Computed values

monolayer HfS2 on Mg(0001) was studied in r²SCAN+rVV10, where its unrelaxed work of separation equals 0.622 J/m², its spacing equals 2.47 Å, its work function of the contact equals 3.90 eV and its change of vacuum level on adding the sheet equals 1.14 eV.
Fm-3m HgF2(110) on Fd-3m Si(110), fit 4 was studied in r²SCAN+rVV10, where its work of separation equals 3.28 J/m², its shortest distance across equals 1.60 Å and its interface dipole equals 0.602 eV.
Within r²SCAN+rVV10, a tetragonal PrOI (001)/tetragonal MgF₂ (100) stack is found to have a work of separation of 0.144 J/m², a shortest distance across of 3.20 Å and an interface dipole of 0.0165 eV.
Within r²SCAN+rVV10, P-62m TaN(10-10) on C2/m NbAs2(10-1) is found to have a work of separation of 2.20 J/m² and a shortest distance across of 2.52 Å.
Within r²SCAN+rVV10, a hexagonal Re (0001)/trigonal Pr₂O₂Se (0001) stack (remark: this method failed a lab check: work of separation) is found to have a work of separation of 1.38 J/m².
an orthorhombic YScO₃ (001)/orthorhombic Sb₂S₃ (100) stack was studied in r²SCAN+rVV10, where its work of separation equals 0.476 J/m², its shortest distance across equals 2.14 Å and its interface dipole equals -0.503 eV.
Within r²SCAN+rVV10 with HSE06 band edges, a hexagonal Er (0001)/hexagonal SrCuAs (101̄0) stack (remark: this method failed a lab check: a barrier's change between two metals on one substrate; 4f levels left out) is found to have an electron barrier of 0.512 eV and a hole barrier of 0.0122 eV.
Within r²SCAN+rVV10, a cubic Co₂MnGe (100)/orthorhombic CaZrO₃ (010) stack is found to have a shortest distance across of 1.89 Å and an interface dipole of 0.726 eV.
AgCdAlTe3 [Cm] was studied in r2SCAN, where its smallest cell that fits Si(001) within 2% equals 178 Å² and its strain at the best simple match to Si(001) equals 9.4 %.
Within r²SCAN+rVV10, a rhombohedral PtCoO₂ (011̄2)/hexagonal InGaO₃ (112̄0) stack is found to have a shortest distance across of 1.95 Å and an interface dipole of 0.495 eV.
Within r2SCAN, the Bi–CdSe (0001̄) interface is found to have an interface energy of 0.498 J/m².
Within r²SCAN+rVV10 with HSE06 band edges, LaOCl on BiClTe is found to have an electron barrier from the lower sheet into the upper of 2.26 eV.
an orthorhombic Bi₂S₃ (100)/TiO₂ (112) [I4₁/amd] stack was studied in r²SCAN+rVV10, where its work of separation equals 0.334 J/m², its shortest distance across equals 2.59 Å and its interface dipole equals -0.606 eV.
a hexagonal Hf₂S (0001)/cubic Au (111) stack was studied in r²SCAN+rVV10, where its work of separation equals 3.90 J/m², its shortest distance across equals 2.69 Å and its contact potential equals -0.652 eV.
Ni (111) bonded to LaScO₃ (100) (orthorhombic perovskite structure) was studied in r²SCAN+rVV10 (remark: this method failed a lab check: a work of adhesion's change between two substrates), where its work of separation equals 1.54 J/m², its work of adhesion (at most twice the metal's surface energy) equals 1.54 J/m² and its contact angle equals 112 degrees.
Within r²SCAN+rVV10, P-3m1 TiS2(0001) on F-43m InP(110) is found to have a work of separation of 0.319 J/m², a shortest distance across of 2.16 Å and an interface dipole of 1.33 eV.
Within r²SCAN+rVV10, an orthorhombic CaTiO₃ (010)/tetragonal Cu₂ZnSnS₄ (100) stack is found to have a work of separation of 0.707 J/m², a shortest distance across of 1.69 Å and an interface dipole of -2.79 eV.
Within r²SCAN+rVV10, a hexagonal Cr₂AlC (0001)/cubic ZnS (110) stack, lattice match 3 (remark: this method failed a lab check: work of separation) is found to have a work of separation of 2.38 J/m².
Within r²SCAN+rVV10 with HSE06 band edges, monoclinic In₂Ge₂O₇ (010) covered by tetragonal CuAlS₂ (101) is found to have a valence offset (film less substrate) of 2.08 eV and a conduction offset (film less substrate) of 1.34 eV.
cubic LaAlO₃ (110) covered by cubic Bi₂Sn₂O₇ (110) was studied in r²SCAN+rVV10 with HSE06 band edges, where its valence offset (film less substrate) equals -0.674 eV and its conduction offset (film less substrate) equals -2.03 eV.
R-3m Sr3P2O8(0001) on P63mc GaN(10-10) was studied in r²SCAN+rVV10 with HSE06 band edges, where its valence offset (film less substrate) equals -1.67 eV and its conduction offset (film less substrate) equals 2.66 eV.
cubic La₂Zr₂O₇ (110) covered by cubic BeTe (110) was studied in r²SCAN+rVV10 with HSE06 band edges, where its valence offset (film less substrate) equals 3.38 eV and its conduction offset (film less substrate) equals 0.217 eV.
Within r2SCAN, the TiN–InGaP₂ (110) interface is found to have an interface energy of 1.60 J/m².
a cubic Fe (110)/tetragonal AlInP₂ (100) [zincblende (110)] stack was studied in r²SCAN+rVV10, where its shortest distance across equals 2.29 Å and its interface dipole equals 0.470 eV.
a hexagonal NbN (101̄2)/tetragonal ZnAl₂Te₄ (100) stack was studied in r²SCAN+rVV10 with HSE06 band edges (remark: this method failed a lab check: a barrier's change between two metals on one substrate), where its electron barrier equals 1.41 eV and its hole barrier equals 0.785 eV.
Within r²SCAN+rVV10 with HSE06 band edges, cubic InP (111)B covered by rhombohedral GaGeTe (0001) is found to have a valence offset (film less substrate) of -0.268 eV and a conduction offset (film less substrate) of -0.846 eV.
Within r²SCAN+rVV10, a tetragonal HfO₂ (001)/cubic SrZrO₃ (100) stack, lattice match 2 is found to have a work of separation of 1.69 J/m², a shortest distance across of 2.05 Å and an interface dipole of 1.71 eV.
a NiAl (110) contact to 1L-MoTe₂ was studied in r²SCAN+rVV10 with HSE06 band edges (remark: this method failed a lab check: a barrier's change between two contacts, against spectra), where its electron barrier equals 0.560 eV and its hole barrier equals 0.815 eV.
Within r²SCAN+rVV10, a cubic ScN (100)/hexagonal MoSe₂ (0001) stack is found to have a work of separation of 0.493 J/m², a shortest distance across of 3.08 Å and an interface dipole of -0.359 eV.
a cubic Al (110)/orthorhombic BiCuS₂ (100) stack, lattice match 3 was studied in r²SCAN+rVV10, where its shortest distance across equals 2.28 Å and its interface dipole equals 0.152 eV.
rhombohedral RbErO₂ (101̄4) covered by cubic GaP (110) was studied in r²SCAN+rVV10 with HSE06 band edges (remark: 4f levels left out), where its valence offset (film less substrate) equals 0.783 eV and its conduction offset (film less substrate) equals -2.09 eV.
Within r²SCAN+rVV10 with HSE06 band edges, Pmmn RuB2(001) on F-43m SiC(110) (remark: this method failed a lab check: a barrier's change between two metals on one substrate) is found to have an electron barrier of 0.830 eV and a hole barrier of 1.39 eV.